Computed values

Formula; Case; Functional; Remark; log10 of the uptake rate ratio of W(110) to SiO2 at 150 °C; log10 of the uptake rate ratio of W(110) to SiO2 at 250 °C; log10 of the uptake rate ratio of W(110) to SiO2 at 350 °C
bare W(110) versus amorphous SiO2 with 4.1 OH per nm²; "initial uptake of (cyclopentadienyl)tris(dimethylamido)hafnium after the inhibitor 1-hexyne (100 Pa; a layer with a one-molecule gap in each cell wherever it stays), precursor at 10 Pa"; transition-state theory on r2SCAN+rVV10 (no better than guessing on published processes); "this method missed its lab check on sticking probabilities; first steps on ideal surfaces, not a film's selectivity; one patch of a glass that a learned potential made; the slab has a lower form; this approach missed its lab check on selectivity; uptake on W(110) is rough"; -31.1; -27.3; -24.6